First-principles data

Compound  Space group  Functional  Result
CsLiCeBr5  C2/c  HSE06  theoretical band gap 4.81 eV
Ti5VRh6  Immm  r2SCAN  principal EFG component V_zz at the V site -2.90 ×10²¹ V/m²; (V_xx − V_yy)/V_zz at the V site 0.06; unsigned quadrupole coupling constant (QCC) of V 3.65 MHz; highest zero-field quadrupole resonance frequency of the V nuclei 0.782 MHz